First-principles data

An inhibitor layer of acetone (bound by acetone → C3H5O* + ½ H2) on pristine W(110) (1.48 nm² of surface per supercell) was studied in RPBE//r²SCAN+rVV10 (remark: r2SCAN+rVV10 missed its lab check on layers' densities and losses), where its reaction energy per additional molecule on increasing the coverage from 0 to 0.7 nm⁻² equals -0.63 eV, its reaction energy per additional molecule on increasing the coverage from 0.7 to 1.3 nm⁻² equals -0.59 eV, its reaction energy per additional molecule on increasing the coverage from 1.3 to 2 nm⁻² equals -0.64 eV, its reaction energy per additional molecule on increasing the coverage from 2 to 2.7 nm⁻² equals -0.72 eV, its reaction energy per additional molecule on increasing the coverage from 2.7 to 4 nm⁻² equals 0.70 eV and its reaction energy per additional molecule on increasing the coverage from 4 to 4.7 nm⁻² equals 0.37 eV.
Within optB88-vdW//rev-vdW-DF2, adsorbed cyclo[CH₂CHCHCHCHCH] on the Si-terminated tetragonal WSi₂(112) surface (remark: the same calculation in rev-vdW-DF2 missed its lab check) is found to have a formation energy ΔE_f with respect to gaseous CH₄ and H₂ of 4.96 eV.
substitutional C at a lattice site 2.2 Å below the stepped Ir(211) surface (C moves off-site on relaxation) was studied in BEEF-vdW on rescaled rev-vdW-DF2 geometries (remark: the same calculation in rev-vdW-DF2 missed its lab check on pure metals), where its E_sub (C from CH₄(g) − 2 H₂(g), Ir to Ir(s)) equals 2.13 eV and its energy change on moving the impurity to this site from an equivalent site 4.6 Å below the surface equals -2.12 eV.
Within LAK on r²SCAN geometries, a Zn atom (neighbours O at 1.96, 2.00 and 2.09 Å; H at 1.64 Å; nearest metal Zn at 2.81 Å; 1.64 Å from the defect) at an O vacancy holding one H (charge 0; as H on metal; the missing O was bonded to 1 In and 2 Zn; nearest metals Zn at 1.8 Å, Zn at 1.8 Å, In at 2.6 Å, Ga at 3.3 Å and Ga at 3.7 Å) in amorphous In-Ga-Zn oxide (In:Ga:Zn = 1:2:1) (remark: a learned potential made the glass; this form is never the stable one in HSE06) is found to have a s contribution to the local spin moment in the PAW sphere of 0.011 electrons, a p-projected spin density integrated over the atomic PAW sphere of 0.010 electrons and a d-projected spin population within the atomic PAW sphere of 0.002 electrons.
The reaction SiHCl(g) → SiHCl* (addition to dangling bonds; one Si atom bonds to the bare site) at a bare C atom on otherwise H-terminated 4H-SiC(0001̄) (adjacent C-H group, surface supercell of 0.98 nm²) was studied in r²SCAN+rVV10, where its r(Si-C), bond formed, in the product geometry equals 1.85 angstrom.
Within r²SCAN+rVV10, a freestanding (001)-oriented monoclinic Hf₀.₅Zr₀.₅O₂ (P21/c) thin film with a thickness of 6 cation layers (alternating Hf/Zr planes, 1 extra O in peroxide form per face per 27 Å² cell) (remark: not checked against measurements) is found to have a cation sublattice layer spacing L1–L2 (L1 at the face with the higher vacuum level E_vac) of 2.625 angstrom, a cation sublattice layer spacing L2–L3 (L1 at the face with the higher vacuum level E_vac) of 2.625 angstrom, a cation sublattice layer spacing L3–L4 (L1 at the face with the higher vacuum level E_vac) of 2.627 angstrom, a cation sublattice layer spacing L4–L5 (L1 at the face with the higher vacuum level E_vac) of 2.635 angstrom and a cation sublattice layer spacing L5–L6 (L1 at the face with the higher vacuum level E_vac) of 2.624 angstrom.
Within PBEsol on HSE06 geometries, As on Si's site next to B on Si's site in alpha-quartz SiO2 (P3221) (charge -1, spin 1/2, about C1 symmetry, nucleus: B with 4 O at 1.45 to 1.49 Å, part of the defect, 2.9 Å from the atom with the most spin) (remark: this charge is never the stable one) is found to have an isotropic hyperfine parameter a for ¹¹B of -6.33 MHz, a ¹¹B anisotropic hyperfine constant b (A∥ = a + 2b) of 1.71 MHz, a boron-11 quadrupole coupling constant (QCC) of -0.27 MHz and a Voronoi atomic spin population ρ of -0.001 electrons.
the gas-phase ligand exchange Rh(acac)3 + AlH3 → RhH(acac)2 + AlH2(acac) (acac: acetylacetonate) was studied in ωB97X-D3(BJ), where its ΔS_r(T = 298 K, P = 1 bar) equals 44.4 J/(mol K) and its zero-point vibrational energy contribution to the heat of reaction equals 8.6 kJ mol⁻¹.
Within PBEsol on HSE06 geometries, the F–F complex (F_O–F_O) in monoclinic hafnia (P2₁/c) (charge -1, spin 1/2, on the O site with 3 Hf at a mean 2.08 Å and the O site with 3 Hf at a mean 2.08 Å, about C1 symmetry, nucleus: F with 2 Hf at 2.16 to 2.17 Å, 1 F at 2.28 Å and 2 O at 2.44 to 2.47 Å, part of the defect, 2.96 Å from the atom with the most spin) is found to have a Voronoi atomic spin population ρ of 0.007 electrons.
Al(N(CH₃)₂)Br* dissociation to AlBr* + N(CH₃)₂* on γ-TiAl(110) (Al-terminated) was studied in rev-vdW-DF2 (remark: this method puts whole depositions too far uphill), where its reaction energy E_rxn, non-interacting separate adsorbates equals 0.42 eV.
Within LAK on r²SCAN geometries, an O atom (bonded to 1 In, 1 Ga and 1 Zn; 3.32 Å from the defect) at interstitial H (charge +1; as a hydroxyl; nearest metals Zn at 2.5 Å, Zn at 2.6 Å, In at 2.8 Å, Zn at 2.9 Å and Zn at 3.0 Å) in amorphous InGaZnO_x (In/Ga/Zn molar ratio 2/1/2) (remark: such values missed their lab check; a learned potential made the glass) is found to have a C_Q(¹⁷O) of 4.26 MHz.
Within LDA, Ca-substituted anatase TiO₂ with 2 Ca on the Ti sublattice and 2 vacancies on the O sublattice per 8 f.u. (lowest-energy arrangement identified, zero stress, space group P1̄, ideal anatase cell setting with a ≤ b) (remark: not checked against measurements; the anatase cell is probably only metastable; the anatase cell is partly reconstructed) is found to have a lattice constant a of 3.588 angstrom, a length of lattice vector b of 3.956 angstrom, a cell length c of 10.471 angstrom, a volume per formula unit of 37.11 Å^3 and a greatest deviation of any interaxial angle from 90° of 2.1 degrees.
Within B2GP-PLYP-D3(BJ)//ωB97X-D3(BJ), gaseous LaCl3(OH2) (name: aquatrichlorolanthanum) (remark: not checked against measurements) is found to have a first vertical ionization energy of 10.91 eV, an AIE of 9.75 eV, an EA (vertical) of 0.62 eV, an adiabatic electron affinity of 0.92 eV and an anion VDE of 1.41 eV.
A Sn-on-Si substitution in β-silicon nitride (spin magnetic moments of 1 and 0 μB in charge states -1 and -2, respectively) was studied in DD-r²SCAN + one-dimensional multiphonon theory with HSE06 coupling (remark: one charge is never the lowest (negative U); it has rearranged away from the named sites; one vibration describes it poorly; depends on where the coupling is taken; such values missed their lab check badly, and real capture can be far faster), where its electron trapping cross-section at 300 K, direct multiphonon mechanism, trap charge -1 before capture equals 1.9e-17 cm².
Within HSE06 + Boltzmann transport with a constant mean free path, Ag₂Sr (Imma) (relaxed using the r2SCAN functional, a the shortest axis and c the longest) (remark: the same calculation in r2SCAN missed its lab check) is found to have a 1/(e·abs(mean R_H)) at 295 K of 1.77 ×10²² cm⁻³ and a μ_H/λ at 295 K (mean free path λ in nm) of 1.95 cm2/V·s.
A Ni-on-In substitution in indium(III) arsenide was studied in r²SCAN+rVV10, where its Bader charge of the Ni atom in charge state -1 equals 0.39 e.